Computed values

| Compound | Space group | Case | Functional | Remark | Result | lab value |
|---|---|---|---|---|---|---|
| trigonal AlBN2 | P3m1, #156 | external pressure of 8 GPa | PBE | - | hole effective mass mh* harmonically averaged over directions 0.870 m_0 | - |
| cubic nickel orthogermanate (Ni2GeO4) | Fd-3m, #227 | +0.75% isotropic strain within the (001) plane | PBEsol | - | hole effective mass mh* harmonically averaged over directions 1.631 m_0; max. atomic spin moment ms 1.539 Bohr magnetons; E_strained − E_unstrained 0.960 meV atom⁻¹; avg. in-plane stress (+ = tension) 2.174 GPa | unstrained Ni2GeO4 (spinel, Fd-3m): ordered moment 2.2 μB (for Ni, neutron diffraction) |
| cubic KBiTi2O6 | Fm-3m, #225 | external pressure of 8 GPa | PBE+SOC | doubtful | hole effective mass mh* harmonically averaged over directions 1.454 m_0 | - |
| Li2GeO3 | Cmc21 | +1% biaxial strain in the (010) plane | PBE | doubtful | hole effective mass mh* harmonically averaged over directions 3.066 m_0 | - |